## TiAl3 (space group I4/mmm), vacancy-assisted vanadium migration, V substituting for Al together with an Al vacancy as the initial state, whose lowest-energy solute-vacancy complex places V on an Ti site
r2SCAN meta-GGA results
remark: not checked against measurements; a lower, disordered structure isn't counted; the host rearranges differently round the pair and the lone vacancy
solute–vacancy binding energy (positive = attractive): 0.31 eV

## RuAl (space group Pm-3m), vacancy-assisted potassium migration, substituting for Ru, as a complex with a vacant Ru site
r2SCAN meta-GGA results
remark: not checked against measurements; may not be converged with the cell's size
solute–vacancy binding energy (positive = attractive): 0.70 eV

## Ni2Al3 (space group P-3m1), vacancy-assisted calcium migration, substituting for Al, as a complex with a vacant Al site
optB86b-vdW on r2SCAN geometries results
remark: not checked against measurements; the host rearranges differently round the pair and the lone vacancy
solute–vacancy binding energy (positive = attractive): 2.09 eV

## IrO2 (space group P4_2/mnm), vacancy-assisted iron migration, substituting for Ir, as a complex with a vacant Ir site
r2SCAN meta-GGA results
remark: not checked against measurements
solute–vacancy binding energy (positive = attractive): 0.01 eV

## TaN (space group P-6m2), vacancy-assisted iridium migration, substituting for Ta, as a complex with a vacant Ta site
PBEsol on r2SCAN geometries results
remark: not checked against measurements; may not be converged with the cell's size
solute–vacancy binding energy (positive = attractive): 1.81 eV

## ZrN (space group Fm-3m), vacancy-assisted iron migration, substituting for Zr, as a complex with a vacant Zr site
RPBE on r2SCAN geometries results
remark: not checked against measurements
solute–vacancy binding energy (positive = attractive): 0.04 eV

## TaC (space group Fm-3m), vacancy-assisted gallium migration, substituting for C, as a complex with a vacant C site
RPBE on r2SCAN geometries results
remark: not checked against measurements
solute–vacancy binding energy (positive = attractive): 0.09 eV

## Nb2N (space group P-31m), vacancy-assisted palladium migration, substituting for Nb, as a complex with a vacant Nb site
r2SCAN meta-GGA results
remark: not checked against measurements
solute–vacancy binding energy (positive = attractive): 0.23 eV

## RhSi (space group Pnma), vacancy-assisted nickel migration, replacing rhodium, paired with a rhodium vacancy, b the shortest and c the longest axis
r2SCAN meta-GGA results
remark: not checked against measurements
solute–vacancy binding energy (positive = attractive): 0.14 eV

## MoC (space group P-6m2), vacancy-assisted rhenium migration, substituting for Mo, as a complex with a vacant Mo site
PBEsol on r2SCAN geometries results
remark: not checked against measurements; a structure wasn't relaxed in its final electronic state
solute–vacancy binding energy (positive = attractive): 0.07 eV

## HfB2 (space group P6/mmm), vacancy-assisted zinc migration, substituting for Hf, as a complex with a vacant Hf site
optB86b-vdW on r2SCAN geometries results
remark: not checked against measurements; may not be converged with the cell's size
solute–vacancy binding energy (positive = attractive): -0.19 eV

## Re (space group P6_3/mmc), vacancy-assisted yttrium migration, substituting for Re, as a complex with a vacant Re site
r2SCAN meta-GGA results
remark: not checked against measurements; may not be converged with the cell's size
solute–vacancy binding energy (positive = attractive): 1.31 eV

## ZrC (space group Fm-3m), vacancy-assisted bismuth migration, substituting for Zr, as a complex with a vacant Zr site
PBEsol on r2SCAN geometries results
remark: not checked against measurements
solute–vacancy binding energy (positive = attractive): 3.87 eV

## ScAl (space group Pm-3m), vacancy-assisted platinum migration, substituting for Al, as a complex with a vacant Al site
RPBE on r2SCAN geometries results
remark: not checked against measurements
solute–vacancy binding energy (positive = attractive): 0.32 eV

## OsAl (space group Pm-3m), vacancy-assisted tungsten migration, substituting for Al, as a complex with a vacant Al site
PBEsol on r2SCAN geometries results
remark: not checked against measurements; in the lowest pair an atom of Os has filled the Al vacancy and left its own site empty
solute–vacancy binding energy (positive = attractive): 0.02 eV